Calculated properties

HSE gives an interstitial N2 molecule in amorphous InGaZnO4 (cooled at 3 K/ps) (at a site beside a void where it rests at charge 0 as an N2 molecule, with N bonded to In at 2.54 Å, and N bonded to no metal, Fermi level at the conduction band minimum, against N2 gas) (remark: a learned potential made the glass; not checked against measurements; without dispersion; one site in one model) a formation energy of the defect in the 0 charge state of 1.51 eV.